Ge3 Sn1 (space group P$\bar{4}$m2) | PET-MAD-S 1.6 (machine-learned potential) | compression modulus: 54 GPa
Mo1 Nb3 S8 (space group Pmm2) | rev-vdW-DF2 | longest center-to-vertex distance in the Nb coordination polyhedron: 2.481 angstrom
PbSiAs2, sheet | PBE+D3(BJ) (remark: doubtful) | E$_{vac}$ − E$_{VBM}$: 3.78 eV
GaGe (space group P63/mmc) | PBEsol | formation energy: 0.12 eV atom⁻¹